DFT results

- AuIn$_2$ [No. 62], under biaxial strain of -1% in the (010) plane: PET-MAD-S 1.6 (machine-learned potential) strain energy E$_s$ 1.033 meV/atom, direction-averaged in-plane stress σ$_{ip}$ (positive for tension) -0.745 GPa
- HfFePd6 [P4/mmm], -2.4% biaxial strain in the (001) plane: PBEsol strain energy E$_s$ 14.58 meV/atom, direction-averaged in-plane stress σ$_{ip}$ (positive for tension) -6.936 GPa
- C14H4S12 [P-1], -1.2% biaxial strain in the (010) plane: rVV10 strain energy E$_s$ 0.469 meV/atom, direction-averaged in-plane stress σ$_{ip}$ (positive for tension) -0.433 GPa
- Lu$_2$AlNbO$_7$ [No. 8], under biaxial strain of +0.8% in the (001) plane: r2SCAN strain energy E$_s$ 0.967 meV/atom, direction-averaged in-plane stress σ$_{ip}$ (positive for tension) 1.643 GPa
- Nb$_2$V$_3$Mo [No. 166], under biaxial strain of -3% in the (0001) plane: r2SCAN+SOC strain energy E$_s$ 26.26 meV/atom, direction-averaged in-plane stress σ$_{ip}$ (positive for tension) -9.130 GPa
- FeCo$_3$Pd [No. 2], [010] axis strained uniaxially by +1%: EAM (force field) strain energy E$_s$ 0.423 meV/atom, stress along the uniaxial loading direction (positive for tension) 1.180 GPa
- ordered Cd$_{0.75}$Hg$_{0.25}$S [No. 38], (010) plane strained biaxially by +1.5%, remaining dimensions unchanged: PET-OMAD-S (machine-learned potential) strain energy E$_s$ 4.658 meV/atom, direction-averaged in-plane stress σ$_{ip}$ (positive for tension) 1.846 GPa
- In$_3$S$_4$ [No. 227], under uniaxial strain of +1% in the [001] direction, other dimensions fixed: PET-MAD-S 1.6 (machine-learned potential) strain energy E$_s$ 0.578 meV/atom, stress along the uniaxial loading direction (positive for tension) 0.763 GPa